First-principles data

- amorphous oxide with a metal composition of In:Ga:Zn = 1:3:6, 10 O atoms (those within 4 Å of the defect) at an O vacancy (charge 0; the missing O was bonded to 3 In and 1 Zn; nearest metals In at 2.0 Å, Zn at 2.4 Å, In at 2.5 Å, In at 2.5 Å and In at 3.0 Å): r²SCAN (remark: not checked against measurements; a learned potential made the glass; it may ionize in a larger cell) average O 1s XPS binding-energy shift (initial-state approximation, referenced to the same atoms without the defect) 0.05 eV
- bilayer of α-In2Se3-type Al2Se3 (fourfold side down) midway between AbBcA BaAcB and AbBcA CbBaC stacking, site letters run upward through the stack, cations lowercase and anions uppercase: rev-vdW-DF2 (remark: not checked against measurements; rough, as the gap is nearly or fully closed) dipole potential step (upper vacuum relative to lower vacuum) -3299.9 mV
- alpha-quartz SiO2 (P3221), F on O's site next to Zr on Si's site, in its lowest form at each charge: DD-r2SCAN (remark: not checked against measurements) minimum eigenvalue of the elastic dipole tensor P(q = +1), electron chemical potential at the VBM (positive for a defect that expands the host) -3.3 eV, intermediate principal double-force moment of the defect (elastic dipole, positive = expansive), charge +1, Fermi level at the top of the valence band 1.6 eV, maximum eigenvalue of the elastic dipole tensor Pij for q = +1 and EF = E_VBM (positive = expansive) 7.6 eV
- an O vacancy with added F near the interface of SiO2 on the polar faces of 4H-SiC, 5.0 Å into the amorphous SiO2 from interface 1, the Si face, (0001), of 4H-SiC against SiO2: HSE06 (remark: one site in one model) spin-only total magnetic moment of the supercell, charge state 0 1 μ_B, nearest-neighbor distance of the F atom, to Si, charge state 0 1.564 angstrom, atomic charge of F in the intrinsic atomic orbital basis, charge state 0 -0.54 e, Hirshfeld spin on the main spin-bearing atom, Si, q = 0 0.64 μ_B